Simulation summary

Formula & System & Method & Remark & Result \\
\hline
a free-standing (110) film of 8 cation layers cut from tetragonal (P42/nmc) ZrO2 & indexed on a 3.6 × 3.6 × 5.2 Å cell, bare & r²SCAN+rVV10 & the same calculation in HSE06 missed its lab check; it may have no barrier to the lower form; only metastable; the k-mesh can miss a band edge & ionisation energy from the bulk band edge (mean of both faces) 8.13 eV \\
isolated slab with 8 metal-atom layers built from bulk ferroelectric Pca21 Hf0.5Zr0.5O2 in the (101) orientation & polar along c, Hf and Zr ordered in alternate layers, after adsorption of 4 H2O on each face of the 37 Å² cell & r²SCAN+rVV10 & the same calculation in HSE06 missed its lab check; it may have no barrier to the lower form; some molecules are loosely bound and turn easily; sensitive to the arrangement of H; only metastable; the k-mesh can miss a band edge & E_vac − E_VBM(bulk) at the positive polar surface 4.41 eV; bulk-referenced IP on the negative side of the polarization 6.65 eV \\
isolated slab with 6 metal-atom layers built from bulk ferroelectric Pca21 HfO2 in the (001) orientation & polar c axis, +3% in-plane biaxial strain, 1 OH⁻ on the P+ face and 1 H⁺ on the P− face per 28 Å² & one-shot HSE06 on r²SCAN+rVV10 orbitals and geometries & not checked against measurements; sensitive to the arrangement of H; the k-mesh can miss a band edge & ionization potential of the positively poled surface 7.60 eV; ionization potential (IP) of the negative polar face 7.06 eV; electron affinity (EA) on the face with positive polarisation charge 2.46 eV; P− surface electron affinity 1.93 eV; theoretical band-gap energy (counting any surface states) 5.1 eV \\